{"formula": "Fe-Co compound Fe₃Co", "sg": "P4/nmm", "xc": "DFT-r2SCAN", "net magnetization [T]": 2.50, "degree of spin polarisation at the Fermi energy [%]": -41, "experimental value": "Fe3Co (phase not stated): saturation magnetisation = 2.504 T (298 K)"}
{"formula": "silver iron chloride AgFe₂Cl₆", "sg": "C2", "xc": "r2SCAN+U+rVV10", "net magnetization [T]": 0.052}
{"formula": "copper uranium selenide Cu₂U₃Se₇", "sg": "P6₃", "xc": "DFT-r2SCAN", "net magnetization [T]": 0.26}
{"formula": "rubidium cerium neptunium sulfide Rb₃Ce₃NpS₈", "sg": "R3̄m", "xc": "r2SCAN+rVV10", "net magnetization [T]": 0.15}
{"formula": "Hf-Co-Ga compound HfCo₂Ga₅", "sg": "I4/mmm", "xc": "DFT-r2SCAN", "net magnetization [T]": 0.072, "degree of spin polarisation at the Fermi energy [%]": 8}
{"formula": "potassium sodium uranium oxide K₄NaU₃O₁₂", "sg": "Im3̄m", "xc": "DFT-r2SCAN", "net magnetization [T]": 0.036, "degree of spin polarisation at the Fermi energy [%]": -95}
{"formula": "Sc-Zr-Cu-Zn compound ScZrCuZn", "sg": "F4̄3m", "xc": "DFT-r2SCAN", "net magnetization [T]": 0.18, "degree of spin polarisation at the Fermi energy [%]": 5}
{"formula": "potassium sodium copper fluoride KNaCuF₆", "sg": "P312", "xc": "DFT-r2SCAN", "net magnetization [T]": 0.081}